Ba(NH3)(BH4)2 [Pnma, no. 62], electron carriers; r2SCAN+SOC; maximum S²σ/τ at 600 K: 19 ×10¹⁰ W/(m K² s); maximum S²σ/τ at 900 K: 20 ×10¹⁰ W/(m K² s)
Ti6MnSe2 [P-62m, no. 189]; r2SCAN+SOC; anisotropy constant K: -0.093 MJ/m³; magnetocrystalline anisotropy energy: -0.082 meV per magnetic atom
ScZrFeNi [P4mm, no. 99]; r2SCAN+SOC; orbital magnetic moment of iron with spins along the a axis: 0.030 Bohr magnetons
Pd3Tl2S2 [R-3m]; DFT (r2SCAN); hyperbolic spectral bandwidth Δ(ħω): 0.00 eV
CaAuIn [Pnma, no. 62]; DFT (r2SCAN); magnitude of CQ(Au): 294 MHz; highest NQR transition frequency for Au: 147 MHz
Ba2GaRuO6 [Fm-3m, no. 225]; r2SCAN+SOC; mL(Ru) with spins along the c direction: -0.019 Bohr magnetons; orbital magnetic moment of ruthenium with spins along the a axis: -0.017 Bohr magnetons
TaFeNi2 [P4/mmm, no. 123]; r2SCAN+SOC; orbital magnetic moment of iron with spins along the a axis: 0.030 Bohr magnetons
Ba4SrSn3O12 [Im-3m, no. 229]; hybrid DFT (HSE06); computed energy band gap: 0.20 eV
Cr2(CN2)3 [R-3c], at 300 K; DFT (r2SCAN); lattice contribution to the thermal conductivity parallel to a: 25 W/m·K; lattice thermal conductivity κl in the b direction: 25 W/m·K; κ_lat (c axis): 28 W/m·K
P43212 SiO2(101) on Pnma CaSnO3(001); r2SCAN+rVV10; work of separation: 1.81 J m⁻²; interfacial dipole: 1.20 eV
strontium mononitride [C2/m, no. 12]; DFT (r2SCAN); F_vib(298 K): 5 meV/atom
Hf4C3N [Pm-3m]; DFT (r2SCAN); lowest plasmon frequency: 21.80 eV
La2Ni3IrGe4 [P-4m2, no. 115]; r2SCAN+SOC; anisotropy constant K: -0.45 MJ/m³; magnetocrystalline anisotropy energy: -0.49 meV per magnetic atom
LiHgPO4 [P-42_1m, no. 113]; DFT (r2SCAN); mercury electric field gradient (Vzz): -45.5 ×10²¹ V/m²; asymmetry parameter of the electric field gradient at Hg: 0.00
NbP(001) (I4_1md)/Bi2TeO6(010) (Cmce) stack; r2SCAN+rVV10; interfacial dipole: -0.10 eV
ZrGeTe4(010) (Cmc2_1)/Pb2ZrTiO6(100) (I4mm) [perovskite (110)] stack; r2SCAN+rVV10; work of separation: 0.22 J m⁻²; d_min (film–substrate): 2.95 Å; interfacial dipole: 0.25 eV
ZnSnP14 [Pnma, no. 62]; r2SCAN+SOC (remark: The undoped crystal's own electrons and holes change the coefficient by 10 μV/K or more up to 10¹⁸ per cm³ at 900 K, and the second set's often at heavier doping and lower temperature too. Those values hang on the gap, and on giving electrons and holes the same relaxation time. r2SCAN usually makes a gap too narrow. In the DFT code and without spin-orbit coupling, HSE06 gives these bands a gap of 1.88 eV); undoped conductivity σ along lattice vector a divided by scattering time τ at 600 K: 5.1e-06 ×10¹⁸ per Ω m s; b-axis electrical conductivity per relaxation time σ/τ of the undoped material at 600 K: 1.9e-05 ×10¹⁸ per Ω m s; σc/τ (undoped, 600 K): 8.3e-06 ×10¹⁸ per Ω m s
PdV4S8 [I-4m2]; DFT (r2SCAN); g(EF): 0.19 per eV per atom
KCa2CeBr8 [P2/m, no. 10]; hybrid DFT (HSE06); largest sphere-integrated Ce moment magnitude: 0.99 Bohr magnetons
LiPbCu2Cl6 [C2, no. 5]; r2SCAN+U+rVV10; nearest-neighbour Cu–Cl distance: 2.22 Å; nearest-neighbour Li–Cl distance: 2.28 Å; nearest-neighbour Pb–Cl distance: 2.87 Å
lanthanum copper oxytelluride [P4/nmm, no. 129], single point on the r2SCAN geometry; G0W0 from r2SCAN; computed energy band gap: 2.42 eV [lab value: band gap = 2.31 eV (P4/nmm, 298 K, bulk)]
FeWN2 [P6_3/mmc, no. 194]; DFT (r2SCAN); density of states at the Fermi level with spin-orbit coupling: 0.18 per eV per atom
Fe4Te3Se [Cmm2]; r2SCAN+rVV10 shifted to the HSE06 gap; index of refraction along a at a wavelength of 589 nm: 4.77; b-axis refractive index at 589 nm: 4.55; refractive index along the c axis at 589 nm: 3.27
KAlH4P4O14 [P-1, no. 2], T = 300 K; r2SCAN+rVV10; phonon frequency below which 90% of the heat is carried for a grain size of 100 nm: 318 cm^-1